Simulation summary

Compound, System, Theory, Remark, Areal number density of film Hf to electrode Ta contacts [per nm²], Shortest Hf(film)–Ta(electrode) distance [angstrom], Average Hf(film)–Ta(electrode) contact distance [angstrom]
a shorted capacitor of polar (Pca21) Hf0.5Zr0.5O2 (001) between N-ended TaN(111) electrodes, "8 cation planes thick, ordered alloy, rock-salt TaN strained to fit the film, abrupt single-domain model, polarization counted from cubic fluorite, polarity named as it started, at the interface that the polarization points toward", r²SCAN+rVV10, "not checked against measurements; the film didn't stay uniform, so its phase and any polarization are only the starting ones; an electrode reconstructed; the film reconstructed here", 10.1, 3.13, 3.40